DFT results

[DFT-r2SCAN] TaNbRh2In [Cmcm]: average distance between Nb and its 14 nearest neighbours = 2.957 Å